First-principles data

rutile-phase TiO2 containing 2 Al in place of Ti and 1 vacant O site per 16 formula units, lowest arrangement found, (101) film at 0% biaxial strain, space group Cm, the ideal rutile cell's axes
functional: PBEsol
remark: not checked against measurements; functionals give different space groups; for one orientation of the dopants; the cell is polar, so this may be a frozen ferroelectric's response; undoped rutile TiO2 comes out much too soft; includes local shifts around the defects
ionic polarization from formal charges: 10.4 μC/cm²

rutile TiO2 with 2 Ga for Ti and 2 Cl for O in 8 formula units, lowest arrangement found, stress-free, space group Cm, the ideal rutile cell's axes a ≤ b
functional: r2SCAN+rVV10
remark: not checked against measurements; the cell is polar, so this may be a frozen ferroelectric's response; undoped rutile TiO2 comes out much too soft; includes local shifts around the defects
ionic polarization from formal charges: 23.2 μC/cm²

perovskite SrTiO3 with 1 In_Ti and 1 Nb_Ti substitutions in 4 formula units, stress-free P1 cell, most stable ordering found, pseudocubic frame with a ≤ b ≤ c
functional: PBEsol
remark: not checked against measurements; functionals disagree on how polar it is; the cell is polar, so this may be a frozen ferroelectric's response; omits the quantum motion that keeps real SrTiO3 non-polar; includes local shifts around the defects
ionic polarization from formal charges: 13.3 μC/cm²

Ruddlesden-Popper phase Sr3Ti2O7, (001) film at +2% biaxial strain, space group Cmc21, the ideal Ruddlesden-Popper cell's axes a ≤ b
functional: LDA
remark: not checked against measurements; functionals give different space groups; the cell is polar, so this may be a frozen ferroelectric's response
ionic polarization from formal charges: 12.0 μC/cm²

Ruddlesden-Popper phase Ca3Zr2O7, (001) film at +2% biaxial strain, space group Cmc21, the ideal Ruddlesden-Popper cell's axes a ≤ b
functional: PBEsol
remark: not checked against measurements; the cell is polar, so this may be a frozen ferroelectric's response
ionic polarization from formal charges: 16.1 μC/cm²

Ti-site-substituted BaTiO3 in the perovskite structure (2 Zr per 8 f.u.), solid solution modeled by a single SQS, zero applied stress, Cm space group, a ≤ b ≤ c in pseudocubic notation
functional: PBEsol
remark: not checked against measurements; the cell is polar, so this may be a frozen ferroelectric's response; includes local shifts around the defects
ionic polarization from formal charges: 22.1 μC/cm²

perovskite SrTiO3 with 1 Mg for Ti and 2 La for Sr in 8 formula units, lowest arrangement found, stress-free, space group P1, pseudocubic axes a ≤ b ≤ c
functional: PBEsol
remark: not checked against measurements; functionals disagree on how polar it is; the cell is polar, so this may be a frozen ferroelectric's response; omits the quantum motion that keeps real SrTiO3 non-polar; includes local shifts around the defects
ionic polarization from formal charges: 11.4 μC/cm²

Ti-site-substituted SrTiO3 in the perovskite structure (3 Sn per 8 f.u.), one quasirandom arrangement, vanishing stress tensor, sp. gr. P1, pseudocubic directions labeled so that a ≤ b ≤ c
functional: LDA
remark: not checked against measurements; functionals disagree on how polar it is; the cell is polar, so this may be a frozen ferroelectric's response; omits the quantum motion that keeps real SrTiO3 non-polar; includes local shifts around the defects
ionic polarization from formal charges: 3.8 μC/cm²

perovskite-phase SrTiO3 with La occupying 4 of the Sr sites and Ga occupying 4 of the Ti sites in 8 formula units, one quasirandom arrangement, vanishing stress tensor, sp. gr. P1, pseudocubic directions labeled so that a ≤ b ≤ c
functional: LDA
remark: not checked against measurements; the cell is polar, so this may be a frozen ferroelectric's response; omits the quantum motion that keeps real SrTiO3 non-polar; includes local shifts around the defects
ionic polarization from formal charges: 1.8 μC/cm²

Ti-site-substituted SrTiO3 in the perovskite structure (1 Zr per 4 f.u.), (001)-oriented film under +2% biaxial strain, space group P1, pseudocubic setting with a ≤ b
functional: PBEsol
remark: not checked against measurements; for one orientation of the dopants; the cell is polar, so this may be a frozen ferroelectric's response; omits the quantum motion that keeps real SrTiO3 non-polar; includes local shifts around the defects
ionic polarization from formal charges: 24.5 μC/cm²

Ti-site-substituted SrTiO3 in the perovskite structure (1 Hf per 4 f.u.), (001)-oriented film fully strained on SrMoO3, P1 symmetry, pseudocubic axes a ≤ b
functional: r2SCAN+rVV10
remark: not checked against measurements; for one orientation of the dopants; the cell is polar, so this may be a frozen ferroelectric's response; omits the quantum motion that keeps real SrTiO3 non-polar; includes local shifts around the defects
ionic polarization from formal charges: 13.8 μC/cm²

anatase TiO2 with 1 Sr for Ti and 1 O vacancy in 16 formula units, lowest arrangement found, stress-free, space group Pm, the ideal anatase cell's axes a ≤ b
functional: PBEsol
remark: not checked against measurements; the cell is polar, so this may be a frozen ferroelectric's response; includes local shifts around the defects
ionic polarization from formal charges: 6.7 μC/cm²

superlattice of alternating (111) layers of perovskite SrTiO3 and CaHfO3, 2 and 2 cation planes in turn, stress-free, space group R3, pseudocubic axes a ≤ b ≤ c
functional: LDA
remark: not checked against measurements; the cell is polar, so this may be a frozen ferroelectric's response; omits the quantum motion that keeps real SrTiO3 non-polar
ionic polarization from formal charges: 30.4 μC/cm²

perovskite-type PbTiO3, (001) layer biaxially strained by -1%, P4mm space group, pseudocubic a axis no longer than b
functional: LDA
remark: not checked against measurements; functionals give different space groups; the cell is polar, so this may be a frozen ferroelectric's response
ionic polarization from formal charges: 47.2 μC/cm²

SrTiO3 in the perovskite structure with 1 H_i and 1 Ti-site Al per 4 f.u., stress-free P1 cell, most stable ordering found, pseudocubic frame with a ≤ b ≤ c
functional: PBEsol
remark: not checked against measurements; the cell is polar, so this may be a frozen ferroelectric's response; omits the quantum motion that keeps real SrTiO3 non-polar; includes local shifts around the defects
ionic polarization from formal charges: 15.3 μC/cm²

(101)-oriented TiO2/SiO2 superlattice in the rutile structure, (m, n) = (1, 1) cation planes, stress σ = 0, SG P21, ideal rutile basis
functional: LDA
remark: not checked against measurements; the cell is polar, so this may be a frozen ferroelectric's response; undoped rutile TiO2 comes out much too soft
ionic polarization from formal charges: 14.7 μC/cm²

perovskite SrTiO3 with 4 Ca for Sr in 8 formula units, one quasi-random cell, (110) film at 0% biaxial strain, space group Pm, pseudocubic axes a ≤ b
functional: r2SCAN+rVV10
remark: not checked against measurements; the perovskite cell's tilts and polarity may come from its cation order; for one orientation of the dopants; the cell is polar, so this may be a frozen ferroelectric's response; omits the quantum motion that keeps real SrTiO3 non-polar; includes local shifts around the defects
ionic polarization from formal charges: 26.3 μC/cm²

(Al + Ta)-doped rutile TiO2 (8-f.u. cell, Ti sites substituted with 1 Al and 1 Ta), most stable candidate in the search, -2% biaxially strained (110) layer with Cm symmetry, rutile prototype axes with b ≥ a
functional: PBEsol
remark: not checked against measurements; for one orientation of the dopants; the cell is polar, so this may be a frozen ferroelectric's response; undoped rutile TiO2 comes out much too soft; includes local shifts around the defects
ionic polarization from formal charges: 4.7 μC/cm²

rutile cell of 8 TiO2 formula units in which zirconium replaces 1 of the titanium atoms, commensurately strained (110) thin film on IrO2, film space group Cm, ideal rutile frame with b ≥ a
functional: PBEsol
remark: not checked against measurements; for one orientation of the dopants; the cell is polar, so this may be a frozen ferroelectric's response; its symmetry isn't settled; undoped rutile TiO2 comes out much too soft; includes local shifts around the defects
ionic polarization from formal charges: 31.6 μC/cm²

anatase-type TiO2 containing 1 oxygen vacancy and 1 Ti-site Ca for every 16 formula units, stress-free Pm cell, most stable ordering found, in the frame of the ideal anatase cell with a ≤ b
functional: LDA
remark: not checked against measurements; functionals give different space groups; the cell is polar, so this may be a frozen ferroelectric's response; includes local shifts around the defects
ionic polarization from formal charges: 1.0 μC/cm²

perovskite SrTiO3 with 1 Ga_Ti and 1 Ta_Ti substitutions in 8 formula units, lowest-energy config. found, stress = 0, SG R-3, pseudocubic a ≤ b ≤ c
functional: LDA
remark: not checked against measurements; functionals disagree on whether it's polar; omits the quantum motion that keeps real SrTiO3 non-polar; includes local shifts around the defects
ionic polarization from formal charges: 0.0 μC/cm²

Sr3Ti2O7:La,Na (RP structure, 2 La_Sr and 2 Na_Sr per 2 f.u.), lowest arrangement found, stress-free, space group Cc, the ideal Ruddlesden-Popper cell's axes a ≤ b
functional: PBEsol
remark: not checked against measurements; the cell is polar, so this may be a frozen ferroelectric's response; includes local shifts around the defects
ionic polarization from formal charges: 11.9 μC/cm²

perovskite (SrTiO3)_8 cell with 1 O missing and Sr occupying 1 of the Ti positions, stress-free P1 cell, most stable ordering found, pseudocubic frame with a ≤ b ≤ c
functional: LDA
remark: not checked against measurements; the cell is polar, so this may be a frozen ferroelectric's response; omits the quantum motion that keeps real SrTiO3 non-polar; includes local shifts around the defects
ionic polarization from formal charges: 27.8 μC/cm²

(Be + Ta)-doped rutile TiO2 (8-f.u. cell, Ti sites substituted with 1 Be and 2 Ta), lowest-energy config. found, stress = 0, SG Cm, ideal rutile axes, a ≤ b
functional: LDA
remark: not checked against measurements; the rutile cell is partly reconstructed; the cell is polar, so this may be a frozen ferroelectric's response; undoped rutile TiO2 comes out much too soft; includes local shifts around the defects
ionic polarization from formal charges: 22.1 μC/cm²